{"compound": "MgZnHg2Te4", "space_group": "I-4", "method": "GGA-PBE", "remark": "doubtful: it includes the strain energy of another functional's geometry", "formation energy referenced to the I-42m phases of MgZn₃Te₄ and MgHg₃Te₄ [meV/atom]": 1.669}
{"compound": "Ag1 Pb1 (110)", "space_group": "Pm-3m", "system": "thickness t = 12.9 Å", "method": "r²SCAN", "work function [eV]": 3.95}